DFT results

compound	symmetry	functional	result
rhombohedral Pb₃Bi₂Te₂Se₄	R3̄m	r²SCAN+rVV10	elastic constant (C11) 80.6 GPa; elastic constant (C12) 22.0 GPa; elastic constant (C13) 25.0 GPa; elastic constant (C33) 45.3 GPa; elastic constant (C44) 25.3 GPa; elastic constant (C14) -12.3 GPa
Ni2TaAl	P63/mmc	r²SCAN	elastic constant (C11) 355 GPa; elastic constant (C12) 134 GPa; elastic constant (C13) 123 GPa; elastic constant (C33) 405 GPa; elastic constant (C44) 89.4 GPa
tetragonal NiOTe	P4/nmm	r²SCAN	elastic constant (C11) 204 GPa; elastic constant (C12) 139 GPa; elastic constant (C13) 43.4 GPa; elastic constant (C33) 60.6 GPa; elastic constant (C44) 17.2 GPa; elastic constant (C66) 85.3 GPa
CaLa3Fe4O12	Pm	r²SCAN+U	elastic constant (C46) -3.4 GPa